Simulation summary

- tetragonal CoPt₂Sc₃ (space group P4/mmm), at p = 8 GPa: LDA (VWN) density of electronic states g(E) within roughly 0.2 eV on either side of the Fermi level 0.647 states/eV per atom, spin polarization ratio near the Fermi energy -3.69 %
- Nb5Ta4Co (space group P4/mmm), on the lattice of Nb5Mo4Co: LDA density of electronic states g(E) within roughly 0.2 eV on either side of the Fermi level 1.144 states/eV per atom
- rutile vanadium dioxide: PBEsol density of electronic states g(E) within roughly 0.2 eV on either side of the Fermi level 0.503 states/eV per atom, spin polarization ratio near the Fermi energy 83.12 %, maximum local spin moment 0.801 μB
- tetragonal FeSi₂Ti₂ (space group P4/mbm), at the lattice parameters of FeTi₂Ge₂: PBEsol density of electronic states g(E) within roughly 0.2 eV on either side of the Fermi level 0.647 states/eV per atom, spin polarization ratio near the Fermi energy -5.07 %, maximum local spin moment 1.268 μB, MAE per atom (> 0 for easy axis) -0.006 meV atom⁻¹, magnetocrystalline anisotropy energy density (positive for an easy axis) -0.067 MJ/m³, orbital contribution to the magnetic moment of the most magnetic element 0.028 μB
- WGaP (space group C2), +3% biaxial strain in the (001) plane: WC density of electronic states g(E) within roughly 0.2 eV on either side of the Fermi level 0.314 states/eV per atom
- MoN (space group P63/mmc), +3% shear strain between [0001] and [11-20]: r2SCAN+SOC density of electronic states g(E) within roughly 0.2 eV on either side of the Fermi level 0.363 states/eV per atom, elastic strain energy 6.483 meV atom⁻¹, τ 6.957 GPa
- DyFe3B2 (space group P6/mmm): OFR2 (remark: doubtful) density of electronic states g(E) within roughly 0.2 eV on either side of the Fermi level 1.245 states/eV per atom
- trigonal Al₅CuIrNb (space group P3m1): MS2 density of electronic states g(E) within roughly 0.2 eV on either side of the Fermi level 0.460 states/eV per atom